| compound | symmetry | theory | average La Bader charge [e] | average Ag Bader charge [e] | average In Bader charge [e] |
|---|---|---|---|---|---|
| LaAg2In3 | No. 12 | DFT-r2SCAN | 1.46 | -0.63 | -0.06 |